Calculated properties

tetragonal In₂Ni (space group I4/mcm); DFT-PBEsol; wavenumber of the lowest-lying optical phonon at the Brillouin zone centre (negative if imaginary): 87.90 cm^-1